Computed values

| Formula | Space group | System | Method | Remark | Result |
|---|---|---|---|---|---|
| V2N | P-31m | Bi on V's site, rich limits set by the pure elements or spontaneous vacancies, ignoring other compounds | optB86b-vdW on r2SCAN geometries | not checked against measurements | solution energy (V-rich, Bi from bulk Bi) 6.47 eV; solution energy (N-rich, Bi from bulk Bi) 4.83 eV |
| NiSi | Pnma | Ir on Ni's site | optB86b-vdW on r2SCAN geometries | not checked against measurements | solution energy (against bulk Ir and bulk Ni) -0.38 eV |
| originally bare wurtzite ZnO(10-10) on which O has been replaced by 2 F at 0.7 per nm² | - | recoil ejection of ZnF from the surface, outward-normal kick to the whole ZnF group incl. shared ligands, 2 Zn-O, 1 Zn-F and 1 F-Zn bonds to the surface, Zn 1.36 Å below the highest atom, 1.34 nm² cell, 0 K | r2SCAN molecular dynamics | not checked against measurements; the threshold for a recoil of one of its atoms alone could be quite different | threshold recoil energy 7.90 eV; ratio of the threshold recoil energy to the frozen-atom removal energy 1.26 |
| MgF2 (110) surface | - | ligand transfer F* + SiCl4 → Cl* + SiFCl3, which hands Cl to a top Mg atom (originally bonded to 5 F), A = 1.58 nm² per surface cell | rev-vdW-DF2//r2SCAN+rVV10 | not checked against measurements | energy of the most strongly bound state found (relative to the separated reactants) -0.82 eV |
| the reaction 5 MoH2Cp2(g) + 6 SiH3Cl(g) → Mo5Si3(s) + 10 CpH(g) + 3 SiCl2(g) + 9 H2(g) | - | - | ωB97M(2) with measured sublimation enthalpies and rev-vdW-DF2's formation energy of the solid | the same calculation in ωB97M-V missed its lab check | reaction enthalpy at 298 K 2.14 eV |
| α-Al2O3 | - | point defect Al(i), spin state with total moment 0 μB for defect charge -1 and 1 μB for defect charge -2, metastable form of the defect at charge -1 | r²SCAN | a lower electronic state was found; from an extrapolated curve; such barriers missed their lab check, and real ones can be far lower | classical capture barrier from the configuration-coordinate curves (electron capture at charge -1) 0.34 eV; Marcus capture barrier (electron capture at charge -1) 0.26 eV |
| InGaZnO4 | P2/m, no. 10 | (Li(Zn)–Sn(Ga)) defect complex, Ga and Zn ordered in rows, charge +1, spin 1/2, about C1 symmetry, nucleus: In with 6 O at 2.15 to 2.24 Å, 4.61 Å from the atom with the most spin | HSE | the isotropic part lacks core polarization | isotropic ¹¹⁵In hyperfine coupling a -18.4 MHz; axial ¹¹⁵In hyperfine coupling b (A∥ = a + 2b) 0.50 MHz |
| EtSH adsorbed on α-quartz SiO2(10-10) with 7.6 vicinal silanols per nm² | - | adsorbed as the whole molecule, 0.76 per square nanometre | rev-vdW-DF2//r2SCAN+rVV10 | the same calculation in r2SCAN+rVV10 missed its lab check | adsorption energy (negative if bound) -0.46 eV |
| HfZrO4 | Pc, no. 7 | (Sr(Hf)–W(Hf)) defect complex, polar orthorhombic phase, Hf and Zr in alternate (001) planes, charge -2, spin 1, about C1 symmetry, nucleus: O with 1 W at 2.07 Å, 1 Hf at 2.13 Å and 1 Zr at 2.15 Å, 2.07 Å from the atom with the most spin | r2SCAN on HSE06 geometries | in a test radical the isotropic part was over 25% off the all-electron value | isotropic ¹⁷O hyperfine coupling a -1.85 MHz; axial ¹⁷O hyperfine coupling b (A∥ = a + 2b) 1.69 MHz |
| slab model of the orthorhombic Pca21 Hf0.5Zr0.5O2 (100) surface (free-standing, 6 cation layers) | - | polar axis c, Hf and Zr in alternating planes, 1×2 cell, bare, doped with 2 Ga for Hf and 1 O vacancy per 51 Å² cell, dopants in the second cation layer at the face with the lower vacuum level before doping | r2SCAN on r2SCAN+rVV10 geometries | the same calculation in r2SCAN+rVV10 missed its lab check; the doped film is only metastable; the doped film is only metastable with the dopants in the middle | segregation energy from the film's middle (negative if favorable) -0.547 eV per Ga |
| HCOOH on amorphous HfO2 bearing 6.7 nm⁻² F | - | coverage 0.84 per nm², reacted: split into CHO2 (on Hf) and H (on O), 1 O-H bond opened | RPBE-D3//r2SCAN+rVV10 | not checked against measurements; one small patch, and a learned potential made the glass; the surface is metastable, as it has a lower form; other products may be lower | reactive adsorption energy from the gas (negative if exothermic) -1.18 eV |
| reaction Ir(cod)(Cp)* → Ir(Cp)* + cod* on Ir(211) | - | cod: 1,5-cyclooctadiene | optB88-vdW//rev-vdW-DF2 | the same calculation in rev-vdW-DF2 missed its lab check; an adsorbate's ring lies on the surface, and has nearly left its metal; the barrier may be far too high, as the path may not begin at the reactant's lowest pose; only an estimate, as no saddle converged | activation barrier from the adsorbed reactant 4.71 eV |
| Si4O5N2-covered Si(001) | - | added O atom (bonded to 2 Si at 1.64 to 1.68 Å with an angle of 147°; at the interface) at a Si dangling bond (backed by three Si, a model of the Pb1 centre) with added O (charge +1; 0.5 Å into the Si from the interface) in a stack | PBEsol ΔSCF on HSE06 geometries | atoms' shifts narrowly missed their lab check; one small model of the interface | core-level O 1s binding-energy shift (relative to the mean line inside the amorphous Si4O5N2 without the defect) -0.58 eV; initial-state part of the O 1s shift (relative to the mean line inside the amorphous Si4O5N2 without the defect) 0.35 eV; final-state (screening) part of the O 1s shift (relative to the mean line inside the amorphous Si4O5N2 without the defect) -0.93 eV |
| the aqueous cleavage of the Hf-O bond of Hf(OH)3-OHf(OH)3 (a cluster model of HfO2) by HO2⁻ (keeping its O-O bond) | - | 3 further explicit waters, etchant at 1 mol/L, a path on which the metal first binds the new group | PBE0-D3(BJ)/SMD//B3LYP-D4 | this method missed its lab check; the metal has fewer neighbors than in many solids, so may react far more easily than its film; the metal may hold too few waters; ωB97M-V's barriers on metals are below measured ones; forms with a further bridge, which can be much lower, were left out | Gibbs energy barrier at 25 °C (largest rise from the reactants or any minimum reached first) 36.7 kJ/mol; log10 of the Eyring rate per bond in s⁻¹ (25 °C, 1 mol/L of etchant) 6.4 |
| m-ZrO2 | - | (Sr(Zr)–H(i)) defect complex, charge -1, atom: Zr with 7 O at 2.13 to 2.19 Å and 1 H at 2.31 Å, 2.3 Å from the defect | PBEsol ΔSCF on r2SCAN geometries | such values missed their lab check, which had only other elements | core-level Zr 3d binding-energy shift (relative to the perfect crystal) 0.00 eV |
| near-interface Si vacancy, HfO2/SiO2 on (110) Si | - | 0.6 Å into the Si from interface 4, the lower (110) face of Si against SiO2, at a site bonded to 1 O + 3 Si, Fermi level at the VBM of Si, against Si | r²SCAN | one site in one model; the defect moves or rebonds away from this site; includes a wider rearrangement of the stack; not checked against measurements | formation energy (charge 0) 2.68 eV |